Calculations on a thin film exposing the (101̄0) face of gallium mononitride (GaN) (about 11 Å thick, with In for the outermost Ga) with PBE yield an EA of 4.38 eV.

With HSE06@PBE, we obtain for Al₅GaN₆(101̄0) surface (P31m, #157) (4.7 Å film) an EA of 3.12 eV.

With HSE06, we obtain for Zn₂NCl(010) surface (Pna2₁, #33) (10.9 Å film) an EA of 3.61 eV.

With PBEsol, we obtain for ScGaN₂(101̄0) surface (R3̄m, #166) (4.5 Å film) an EA of 3.02 eV.

With LDA, we obtain for the (11-20) surface of BeGePAs (R3m) (7.6 Å film) an EA of 5.03 eV.

With PBE, we obtain for layered hexagonal aluminium nitride(101̄0) surface (11.5 Å film) an EA of 2.90 eV. In experiments on AlN (P63mc), the electron affinity is 1.9 eV.

Calculations on K₂Sb₂HfS₆(101̄0) surface (P3̄, #147) (11.7 Å film) with PBEsol yield an EA of 2.62 eV.

With HSE06@PBE, we obtain for a sheet of Ga2TeSe (P63mc) (2 layers) (remark: doubtful) an EA of 3.54 eV.

With SCAN, we obtain for the (110) surface of hawleyite (cadmium(II) sulfide) (18.8 Å film) an EA of 4.62 eV. As measured, CdS (P63mc) has an electron affinity of 4.5 eV (approximate value).

With PBE+D3(BJ), we obtain for the (110) surface of RbBr (Pm-3m) (5.6 Å film) an EA of 1.43 eV.

With HSE06@PBE, we obtain for CaHfO₂F₂(112̄0) surface (R3m, #160) (3.7 Å film) an EA of 1.28 eV.

With PBE, we obtain for a 2D sheet of 2H-tungsten(IV) telluride (3 layers) an EA of 3.71 eV.